crystal, system, method, remark, result
bare Cu(100), "ordered monolayer of the alkyne C20H38 (R-C≡CH → RCC* + ½ H2, R = octadecyl), 4.51 molecules per nm², 2 per cell", rev-vdW-DF2, this kind of calculation missed its lab check; such changes were mostly too negative, coating-induced work function change -1.75 eV
bare W(110), "ordered monolayer of the carboxylic acid C9H18O2 (R-COOH → RCOO* + ½ H2, R = octyl), 4.04 molecules per nm², 2 per cell", optB88-vdW on rev-vdW-DF2 geometries, "this kind of calculation missed its lab check; such changes were mostly too negative; noisy by about 0.05 eV; a carboxylate has bent over, and binds through its carbon too", coating-induced work function change -1.49 eV
"HfO2(001) (monoclinic, clean surface)", "ordered monolayer of the sulfonic acid C8H18O3S (R-SO3H → RSO3* + H*, R = octyl, H* on a surface anion), 3.79 × 10¹⁴ molecules/cm², 1 per cell", BEEF-vdW on rev-vdW-DF2 geometries, this kind of calculation missed its lab check; such changes were mostly too negative, coating-induced vacuum level shift without band bending -1.21 eV
"hydroxylated α-Al2O3(0001), with 15.3 bridging OH per nm²", "ordered monolayer of the silanetriol C11H26O3Si (O-H* + R-Si(OH)3 → O-Si(OH)2R* + H2O, R = undecyl), 3.41 molecules per nm², 2 per cell", optB88-vdW on rev-vdW-DF2 geometries, this kind of calculation missed its lab check; such changes were mostly too negative; the silanes aren't cross-linked, coating-induced vacuum level shift without band bending 1.49 eV
clean Mo(110), "ordered monolayer of the amine C12H27N (R-NH2 → RNH2*, R = dodecyl), 4.09 × 10¹⁴ molecules/cm², 2 per cell", rev-vdW-DF2, this kind of calculation missed its lab check; such changes were mostly too negative, coating-induced work function change -2.45 eV
clean TiO2 anatase (101), "ordered monolayer of the phosphonic acid C18H39O3P (R-PO(OH)2 → RPO3H* + H*, R = octadecyl, H* on a surface anion), 2.58 × 10¹⁴ molecules/cm², 1 per cell", BEEF-vdW on rev-vdW-DF2 geometries, this kind of calculation missed its lab check; such changes were mostly too negative, coating-induced vacuum level shift without band bending -1.29 eV
clean Ru(0001), "ordered monolayer of the phosphonic acid C12H11O3P (R-PO(OH)2 → RPO3H* + ½ H2, R = biphenyl-4-yl), 3.97 × 10¹⁴ molecules/cm², 2 per cell", BEEF-vdW on rev-vdW-DF2 geometries, this kind of calculation missed its lab check; such changes were mostly too negative, coating-induced work function change -2.49 eV